Relaxed structures from a DFT study of Co substituting for Ir at the Σ3 (111)[1-10] symmetric tilt grain boundary in CsCl-type IrAl

They can include metastable forms and reference structures, such as a clean host or a free molecule. Learned potentials proposed many of the starting structures, and made any amorphous part.

A periodic cell (Al64CoIr63, net moment 1.4 μB), relaxed in r2SCAN with the first 20 atoms held:
128
Lattice="8.4672 0 0 4.2336 7.3328 0 0 0 28.9184" pbc="T T T"
Al 3.175 0.611 0
Al 7.409 0.611 0
Al 5.292 4.277 0
Al 9.526 4.277 0
Ir 3.175 3.055 1.289
Ir 7.409 3.055 1.289
Ir 5.292 6.722 1.289
Ir 9.526 6.722 1.289
Al 1.058 1.833 1.959
Al 5.292 1.833 1.959
Al 3.175 5.5 1.959
Al 7.409 5.5 1.959
Al 1.058 1.833 26.959
Al 5.292 1.833 26.959
Al 3.175 5.5 26.959
Al 7.409 5.5 26.959
Ir 3.175 3.055 27.63
Ir 7.409 3.055 27.63
Ir 5.292 6.722 27.63
Ir 9.526 6.722 27.63
Ir 3.175 0.611 2.976
Ir 7.409 0.611 2.975
Ir 5.292 4.278 2.975
Ir 9.526 4.278 2.975
Al 3.176 3.056 3.791
Al 7.41 3.056 3.79
Al 5.293 6.723 3.791
Al 9.526 6.723 3.791
Ir 1.06 1.834 4.67
Ir 5.292 1.834 4.67
Ir 3.176 5.5 4.67
Ir 7.41 5.501 4.67
Al 3.177 0.612 5.505
Al 7.41 0.612 5.5
Al 5.294 4.279 5.5
Al 9.527 4.279 5.5
Ir 3.177 3.058 6.391
Ir 7.411 3.057 6.386
Ir 5.293 6.723 6.391
Ir 9.528 6.723 6.391
Al 1.063 1.834 7.241
Al 5.292 1.834 7.242
Al 3.178 5.501 7.242
Al 7.411 5.503 7.241
Ir 3.178 0.613 8.103
Ir 7.411 0.616 8.097
Ir 5.297 4.278 8.097
Ir 9.527 4.278 8.097
Al 3.179 3.056 8.993
Al 7.412 3.058 8.98
Al 5.296 6.725 8.992
Al 9.528 6.725 8.993
Ir 1.068 1.832 9.815
Ir 5.29 1.832 9.816
Ir 3.179 5.502 9.815
Ir 7.412 5.508 9.815
Al 3.18 0.614 10.737
Al 7.413 0.608 10.686
Al 5.291 4.283 10.686
Al 9.534 4.282 10.686
Ir 3.179 3.035 11.545
Ir 7.413 3.058 11.492
Ir 5.318 6.737 11.544
Ir 9.51 6.736 11.545
Al 1.07 1.832 12.491
Al 5.289 1.831 12.491
Al 3.18 5.502 12.517
Al 7.413 5.511 12.491
Co 3.18 0.614 13.214
Ir 7.415 0.625 13.174
Ir 5.307 4.275 13.174
Ir 9.521 4.275 13.174
Al 3.184 3.052 14.453
Al 7.418 3.061 14.454
Al 5.307 6.73 14.451
Al 9.527 6.731 14.453
Ir 3.179 0.613 15.645
Ir 7.412 0.614 15.742
Ir 5.296 4.28 15.742
Ir 9.529 4.28 15.742
Al 1.071 1.83 16.385
Al 5.286 1.83 16.386
Al 3.179 5.502 16.398
Al 7.412 5.512 16.386
Ir 3.178 3.058 17.403
Ir 7.412 3.057 17.408
Ir 5.296 6.725 17.404
Ir 9.529 6.724 17.403
Al 3.178 0.613 18.193
Al 7.412 0.616 18.233
Al 5.298 4.278 18.233
Al 9.526 4.278 18.233
Ir 1.065 1.833 19.101
Ir 5.291 1.833 19.101
Ir 3.178 5.502 19.106
Ir 7.412 5.506 19.101
Al 3.178 3.056 19.933
Al 7.411 3.057 19.931
Al 5.295 6.724 19.933
Al 9.527 6.724 19.933
Ir 3.177 0.612 20.818
Ir 7.411 0.614 20.823
Ir 5.295 4.278 20.823
Ir 9.527 4.278 20.823
Al 1.061 1.834 21.674
Al 5.293 1.834 21.674
Al 3.177 5.501 21.677
Al 7.411 5.502 21.675
Ir 3.177 3.057 22.53
Ir 7.41 3.056 22.531
Ir 5.293 6.723 22.53
Ir 9.527 6.723 22.53
Al 3.176 0.612 23.415
Al 7.41 0.612 23.418
Al 5.294 4.278 23.419
Al 9.526 4.278 23.419
Ir 1.059 1.834 24.249
Ir 5.292 1.834 24.249
Ir 3.176 5.5 24.249
Ir 7.41 5.5 24.249
Al 3.176 3.056 25.128
Al 7.409 3.056 25.128
Al 5.293 6.722 25.128
Al 9.526 6.722 25.128
Ir 3.175 0.611 25.943
Ir 7.409 0.611 25.944
Ir 5.292 4.278 25.944
Ir 9.526 4.278 25.944

A periodic cell (Al64CoIr63, net moment 0.9 μB), relaxed in r2SCAN with the first 20 atoms held:
128
Lattice="8.4672 0 0 4.2336 7.3328 0 0 0 28.9184" pbc="T T T"
Al 3.175 0.611 0
Al 7.409 0.611 0
Al 5.292 4.277 0
Al 9.526 4.277 0
Ir 3.175 3.055 1.289
Ir 7.409 3.055 1.289
Ir 5.292 6.722 1.289
Ir 9.526 6.722 1.289
Al 1.058 1.833 1.959
Al 5.292 1.833 1.959
Al 3.175 5.5 1.959
Al 7.409 5.5 1.959
Al 1.058 1.833 26.959
Al 5.292 1.833 26.959
Al 3.175 5.5 26.959
Al 7.409 5.5 26.959
Ir 3.175 3.055 27.63
Ir 7.409 3.055 27.63
Ir 5.292 6.722 27.63
Ir 9.526 6.722 27.63
Ir 3.176 0.612 2.97
Ir 7.409 0.611 2.97
Ir 5.291 4.277 2.97
Ir 9.527 4.277 2.97
Al 3.176 3.056 3.79
Al 7.41 3.057 3.786
Al 5.294 6.722 3.786
Al 9.526 6.722 3.786
Ir 1.06 1.834 4.663
Ir 5.293 1.834 4.663
Ir 3.176 5.5 4.663
Ir 7.41 5.5 4.66
Al 3.177 0.613 5.494
Al 7.411 0.612 5.492
Al 5.293 4.278 5.494
Al 9.528 4.278 5.494
Ir 3.177 3.056 6.386
Ir 7.411 3.061 6.377
Ir 5.298 6.721 6.377
Ir 9.524 6.721 6.377
Al 1.061 1.834 7.232
Al 5.295 1.835 7.233
Al 3.178 5.501 7.233
Al 7.411 5.501 7.234
Ir 3.178 0.616 8.087
Ir 7.412 0.613 8.073
Ir 5.292 4.277 8.087
Ir 9.531 4.278 8.087
Al 3.179 3.057 9.018
Al 7.412 3.059 8.968
Al 5.297 6.722 8.968
Al 9.527 6.723 8.969
Ir 1.07 1.84 9.803
Ir 5.288 1.84 9.803
Ir 3.179 5.492 9.803
Ir 7.412 5.501 9.8
Al 7.412 0.613 10.665
Al 3.179 0.651 10.683
Al 5.263 4.26 10.682
Al 9.562 4.261 10.683
Co 3.18 3.058 11.523
Ir 7.413 3.058 11.485
Ir 5.296 6.724 11.485
Ir 9.53 6.724 11.485
Al 1.083 1.847 12.476
Al 5.276 1.846 12.475
Al 3.179 5.479 12.475
Al 7.413 5.502 12.464
Ir 3.181 0.603 13.162
Ir 7.415 0.614 13.159
Ir 5.307 4.286 13.162
Ir 9.521 4.286 13.162
Al 3.186 3.062 14.436
Al 7.421 3.048 14.458
Al 5.291 6.737 14.458
Al 9.55 6.736 14.458
Ir 3.18 0.619 15.742
Ir 7.414 0.615 15.743
Ir 5.293 4.279 15.741
Ir 9.534 4.279 15.742
Al 1.064 1.837 16.415
Al 5.294 1.837 16.415
Al 3.179 5.5 16.415
Al 7.413 5.503 16.391
Ir 3.179 3.058 17.426
Ir 7.413 3.06 17.421
Ir 5.298 6.724 17.421
Ir 9.528 6.724 17.422
Al 3.179 0.614 18.238
Al 7.412 0.614 18.239
Al 5.295 4.28 18.238
Al 9.529 4.28 18.238
Ir 1.061 1.835 19.117
Ir 5.297 1.835 19.117
Ir 3.179 5.504 19.117
Ir 7.412 5.502 19.113
Al 3.178 3.058 19.945
Al 7.412 3.058 19.945
Al 5.295 6.724 19.945
Al 9.528 6.724 19.945
Ir 3.178 0.613 20.832
Ir 7.412 0.613 20.834
Ir 5.294 4.279 20.832
Ir 9.528 4.279 20.832
Al 1.06 1.835 21.685
Al 5.295 1.835 21.685
Al 3.177 5.502 21.685
Al 7.411 5.501 21.683
Ir 3.177 3.057 22.538
Ir 7.411 3.057 22.539
Ir 5.294 6.723 22.539
Ir 9.527 6.723 22.539
Al 3.177 0.612 23.425
Al 7.41 0.612 23.425
Al 5.294 4.279 23.425
Al 9.527 4.279 23.425
Ir 1.06 1.834 24.255
Ir 5.293 1.834 24.255
Ir 3.176 5.5 24.255
Ir 7.41 5.5 24.255
Al 3.176 3.056 25.132
Al 7.41 3.056 25.132
Al 5.293 6.722 25.132
Al 9.527 6.722 25.132
Ir 3.175 0.612 25.948
Ir 7.409 0.611 25.947
Ir 5.292 4.278 25.948
Ir 9.526 4.278 25.948

A slab (Al64CoIr63, net moment 2 μB), relaxed in r2SCAN with the first 20 atoms held:
128
Lattice="8.4672 0 0 4.2336 7.3328 0 0 0 40.12" pbc="T T F"
Al 5.289 1.839 17.598
Al 9.523 1.839 17.598
Al 7.406 5.506 17.598
Al 11.639 5.506 17.598
Ir 3.172 3.061 18.259
Ir 7.406 3.061 18.259
Ir 5.289 6.728 18.259
Ir 9.523 6.728 18.259
Al 3.172 0.617 19.563
Al 7.406 0.617 19.563
Al 5.289 4.283 19.563
Al 9.523 4.283 19.563
Ir 3.172 3.061 20.841
Ir 7.406 3.061 20.841
Ir 5.289 6.728 20.841
Ir 9.523 6.728 20.841
Al 5.289 1.839 21.519
Al 9.523 1.839 21.519
Al 7.406 5.506 21.519
Al 11.639 5.506 21.519
Ir 7.406 0.613 6.492
Ir 5.282 4.291 6.494
Ir 9.529 4.291 6.494
Co 3.172 0.62 6.584
Al 11.639 5.507 7.047
Al 5.343 1.872 7.08
Al 9.469 1.872 7.08
Al 7.406 5.446 7.078
Ir 3.172 2.99 8.003
Ir 5.351 6.764 8.004
Ir 9.46 6.765 8.004
Ir 7.406 3.063 8.072
Al 7.406 0.601 8.873
Al 5.274 4.292 8.874
Al 9.538 4.292 8.874
Al 3.172 0.618 8.951
Ir 5.29 1.841 9.763
Ir 9.521 1.841 9.763
Ir 7.406 5.505 9.763
Ir 11.639 5.507 9.751
Al 3.172 3.064 10.552
Al 7.406 3.062 10.576
Al 5.287 6.727 10.552
Al 9.524 6.727 10.552
Ir 3.172 0.618 11.495
Ir 7.406 0.618 11.476
Ir 5.29 4.284 11.475
Ir 9.522 4.284 11.475
Al 5.291 1.841 12.322
Al 9.521 1.841 12.322
Al 7.406 5.504 12.322
Al 11.639 5.506 12.319
Ir 3.172 3.063 13.173
Ir 7.406 3.062 13.181
Ir 5.288 6.728 13.173
Ir 9.524 6.728 13.173
Al 3.172 0.618 14.068
Al 7.406 0.617 14.059
Al 5.288 4.285 14.059
Al 9.524 4.285 14.059
Ir 5.289 1.84 14.891
Ir 9.522 1.84 14.891
Ir 7.406 5.506 14.891
Ir 11.639 5.506 14.889
Al 3.172 3.062 15.762
Al 7.406 3.062 15.766
Al 5.289 6.728 15.763
Al 9.523 6.728 15.762
Ir 3.172 0.618 16.584
Ir 7.406 0.618 16.581
Ir 5.289 4.285 16.581
Ir 9.523 4.285 16.581
Ir 3.172 0.617 22.521
Ir 7.406 0.617 22.521
Ir 5.289 4.283 22.521
Ir 9.523 4.283 22.521
Al 3.172 3.06 23.339
Al 7.406 3.06 23.339
Al 5.289 6.726 23.339
Al 9.523 6.726 23.339
Ir 5.289 1.838 24.214
Ir 9.523 1.838 24.214
Ir 7.406 5.504 24.214
Ir 11.639 5.504 24.214
Al 3.172 0.615 25.048
Al 7.406 0.615 25.048
Al 5.289 4.281 25.048
Al 9.523 4.281 25.048
Ir 3.172 3.059 25.925
Ir 7.406 3.059 25.925
Ir 5.289 6.725 25.925
Ir 9.523 6.725 25.925
Al 5.289 1.836 26.792
Al 9.523 1.836 26.792
Al 7.406 5.502 26.792
Al 11.639 5.502 26.792
Ir 3.172 0.613 27.632
Ir 7.406 0.613 27.633
Ir 5.289 4.28 27.632
Ir 9.523 4.28 27.632
Al 3.172 3.057 28.51
Al 7.406 3.057 28.51
Al 5.289 6.724 28.51
Al 9.523 6.724 28.51
Ir 5.289 1.834 29.347
Ir 9.523 1.834 29.347
Ir 7.406 5.5 29.347
Ir 11.639 5.5 29.347
Al 3.172 0.613 30.261
Al 7.406 0.613 30.261
Al 5.289 4.279 30.261
Al 9.523 4.279 30.261
Ir 3.172 3.056 31.019
Ir 7.406 3.056 31.019
Ir 5.289 6.722 31.019
Ir 9.523 6.722 31.019
Al 5.289 1.836 32.159
Al 9.523 1.835 32.159
Al 7.406 5.502 32.159
Al 11.639 5.502 32.159
Ir 3.172 0.614 32.749
Ir 7.406 0.614 32.749
Ir 5.289 4.28 32.749
Ir 9.523 4.28 32.749
Al 3.172 3.055 33.624
Al 7.406 3.055 33.625
Al 5.289 6.721 33.624
Al 9.523 6.721 33.625

A slab (Al64CoIr63, net moment 1.4 μB), relaxed in r2SCAN with the first 20 atoms held:
128
Lattice="8.4672 0 0 4.2336 7.3328 0 0 0 40.12" pbc="T T F"
Al 5.289 1.839 17.598
Al 9.523 1.839 17.598
Al 7.406 5.506 17.598
Al 11.639 5.506 17.598
Ir 3.172 3.061 18.259
Ir 7.406 3.061 18.259
Ir 5.289 6.728 18.259
Ir 9.523 6.728 18.259
Al 3.172 0.617 19.563
Al 7.406 0.617 19.563
Al 5.289 4.283 19.563
Al 9.523 4.283 19.563
Ir 3.172 3.061 20.841
Ir 7.406 3.061 20.841
Ir 5.289 6.728 20.841
Ir 9.523 6.728 20.841
Al 5.289 1.839 21.519
Al 9.523 1.839 21.519
Al 7.406 5.506 21.519
Al 11.639 5.506 21.519
Ir 3.172 0.64 6.493
Ir 7.407 0.618 6.514
Ir 5.263 4.269 6.493
Ir 9.548 4.27 6.493
Al 7.405 5.503 7.045
Al 1.068 1.845 7.108
Al 5.277 1.844 7.108
Al 3.172 5.493 7.106
Co 3.172 3.061 8.042
Ir 7.406 3.068 8.054
Ir 5.295 6.723 8.054
Ir 9.516 6.723 8.054
Al 7.405 0.616 8.899
Al 3.172 0.651 8.872
Al 5.26 4.266 8.872
Al 9.552 4.265 8.872
Ir 5.284 1.841 9.764
Ir 9.527 1.841 9.764
Ir 7.406 5.505 9.752
Ir 11.639 5.5 9.764
Al 3.172 3.06 10.528
Al 7.406 3.061 10.569
Al 5.289 6.726 10.569
Al 9.522 6.726 10.569
Ir 3.172 0.619 11.477
Ir 7.406 0.616 11.498
Ir 5.287 4.281 11.477
Ir 9.524 4.281 11.477
Al 5.291 1.837 12.322
Al 9.52 1.837 12.322
Al 7.406 5.505 12.313
Al 11.639 5.507 12.322
Ir 3.172 3.061 13.171
Ir 7.406 3.067 13.18
Ir 5.295 6.724 13.18
Ir 9.517 6.724 13.18
Al 3.172 0.617 14.059
Al 7.406 0.616 14.062
Al 5.289 4.283 14.06
Al 9.523 4.283 14.059
Ir 5.289 1.839 14.892
Ir 9.523 1.839 14.892
Ir 7.406 5.505 14.895
Ir 11.639 5.505 14.892
Al 3.172 3.061 15.76
Al 7.406 3.062 15.763
Al 5.29 6.726 15.763
Al 9.521 6.726 15.763
Ir 3.172 0.619 16.584
Ir 7.406 0.618 16.583
Ir 5.288 4.283 16.584
Ir 9.524 4.283 16.584
Ir 3.172 0.617 22.522
Ir 7.406 0.617 22.522
Ir 5.289 4.283 22.521
Ir 9.523 4.283 22.521
Al 3.172 3.059 23.339
Al 7.406 3.059 23.339
Al 5.289 6.726 23.339
Al 9.523 6.726 23.339
Ir 5.289 1.837 24.214
Ir 9.523 1.837 24.214
Ir 7.406 5.504 24.214
Ir 11.639 5.504 24.214
Al 3.172 0.615 25.048
Al 7.406 0.615 25.048
Al 5.289 4.281 25.048
Al 9.523 4.281 25.048
Ir 3.172 3.058 25.925
Ir 7.406 3.058 25.925
Ir 5.289 6.725 25.925
Ir 9.523 6.725 25.925
Al 5.289 1.835 26.792
Al 9.523 1.835 26.792
Al 7.406 5.502 26.792
Al 11.639 5.502 26.792
Ir 3.172 0.612 27.633
Ir 7.406 0.612 27.633
Ir 5.289 4.279 27.633
Ir 9.523 4.279 27.633
Al 3.172 3.056 28.51
Al 7.406 3.056 28.51
Al 5.289 6.723 28.51
Al 9.523 6.723 28.51
Ir 5.289 1.833 29.348
Ir 9.523 1.833 29.348
Ir 7.406 5.5 29.348
Ir 11.639 5.5 29.348
Al 3.172 0.612 30.261
Al 7.406 0.612 30.261
Al 5.289 4.278 30.261
Al 9.523 4.278 30.261
Ir 3.172 3.055 31.019
Ir 7.406 3.055 31.019
Ir 5.289 6.722 31.019
Ir 9.523 6.722 31.019
Al 5.289 1.835 32.159
Al 9.523 1.835 32.159
Al 7.406 5.501 32.159
Al 11.639 5.501 32.16
Ir 3.172 0.613 32.749
Ir 7.406 0.613 32.749
Ir 5.289 4.28 32.75
Ir 9.523 4.28 32.749
Al 3.172 3.054 33.625
Al 7.406 3.054 33.624
Al 5.289 6.721 33.624
Al 9.522 6.721 33.624

A slab (Al64CoIr63, net moment 0.7 μB), relaxed in r2SCAN with the first 20 atoms held:
128
Lattice="8.4672 0 0 4.2336 7.3328 0 0 0 40.12" pbc="T T F"
Al 5.289 1.839 17.598
Al 9.523 1.839 17.598
Al 7.406 5.506 17.598
Al 11.639 5.506 17.598
Ir 3.172 3.061 18.259
Ir 7.406 3.061 18.259
Ir 5.289 6.728 18.259
Ir 9.523 6.728 18.259
Al 3.172 0.617 19.563
Al 7.406 0.617 19.563
Al 5.289 4.283 19.563
Al 9.523 4.283 19.563
Ir 3.172 3.061 20.841
Ir 7.406 3.061 20.841
Ir 5.289 6.728 20.841
Ir 9.523 6.728 20.841
Al 5.289 1.839 21.519
Al 9.523 1.839 21.519
Al 7.406 5.506 21.519
Al 11.639 5.506 21.519
Ir 3.173 0.622 6.492
Ir 7.407 0.623 6.492
Ir 5.29 4.289 6.492
Ir 9.523 4.289 6.492
Al 5.29 1.843 7.068
Al 9.523 1.843 7.068
Al 7.407 5.51 7.068
Al 11.64 5.51 7.068
Ir 3.173 3.065 8.054
Ir 7.407 3.065 8.054
Ir 5.29 6.732 8.054
Ir 9.523 6.732 8.054
Al 3.173 0.62 8.881
Al 7.407 0.62 8.88
Al 5.29 4.287 8.881
Al 9.523 4.287 8.881
Ir 5.29 1.843 9.761
Ir 9.523 1.843 9.761
Ir 7.407 5.509 9.761
Ir 11.64 5.509 9.761
Al 3.173 3.064 10.566
Al 7.407 3.064 10.566
Al 5.29 6.73 10.566
Al 9.523 6.73 10.566
Ir 3.173 0.62 11.479
Ir 7.407 0.62 11.479
Ir 5.29 4.286 11.479
Ir 9.523 4.286 11.479
Al 5.29 1.841 12.321
Al 9.523 1.841 12.321
Al 7.407 5.508 12.321
Al 11.64 5.508 12.321
Ir 3.173 3.063 13.175
Ir 7.406 3.063 13.175
Ir 5.29 6.729 13.175
Ir 9.523 6.729 13.175
Al 3.173 0.619 14.06
Al 7.406 0.619 14.06
Al 5.29 4.285 14.061
Al 9.523 4.285 14.06
Ir 5.29 1.841 14.89
Ir 9.523 1.841 14.89
Ir 7.406 5.507 14.89
Ir 11.64 5.507 14.89
Al 3.173 3.062 15.764
Al 7.406 3.062 15.764
Al 5.289 6.729 15.764
Al 9.523 6.729 15.764
Ir 3.173 0.618 16.581
Ir 7.406 0.618 16.581
Ir 5.289 4.285 16.582
Ir 9.523 4.285 16.581
Ir 3.172 0.618 22.521
Ir 7.406 0.617 22.521
Ir 5.288 4.283 22.521
Ir 9.523 4.283 22.521
Al 3.172 3.06 23.342
Al 7.406 3.06 23.338
Al 5.29 6.726 23.338
Al 9.523 6.726 23.338
Ir 5.29 1.838 24.214
Ir 9.523 1.838 24.214
Ir 7.406 5.504 24.213
Ir 11.64 5.505 24.214
Al 3.173 0.616 25.048
Al 7.406 0.615 25.045
Al 5.288 4.281 25.048
Al 9.524 4.281 25.048
Ir 3.173 3.059 25.932
Ir 7.406 3.061 25.924
Ir 5.291 6.724 25.924
Ir 9.521 6.724 25.924
Al 5.288 1.837 26.791
Al 9.524 1.837 26.791
Al 7.406 5.502 26.79
Al 11.64 5.501 26.791
Ir 3.173 0.616 27.634
Ir 7.406 0.613 27.628
Ir 5.287 4.278 27.634
Ir 9.526 4.278 27.634
Al 7.407 3.059 28.503
Al 5.291 6.722 28.503
Al 9.521 6.722 28.503
Al 3.173 3.057 28.552
Ir 7.406 5.5 29.343
Ir 1.07 1.842 29.356
Ir 5.276 1.842 29.356
Ir 3.173 5.484 29.356
Al 7.407 0.612 30.237
Al 3.173 0.643 30.258
Al 5.263 4.263 30.259
Al 9.55 4.263 30.259
Co 3.173 3.055 31.02
Ir 7.407 3.058 31.006
Ir 5.292 6.72 31.006
Ir 9.521 6.72 31.006
Al 1.073 1.844 32.112
Al 5.273 1.844 32.112
Al 3.173 5.481 32.111
Al 7.407 5.5 32.086
Ir 3.173 0.611 32.732
Ir 7.407 0.613 32.72
Ir 5.29 4.279 32.733
Ir 9.523 4.279 32.733
Al 7.406 3.006 33.595
Al 3.173 3.052 33.56
Al 5.246 6.743 33.593
Al 9.568 6.743 33.593
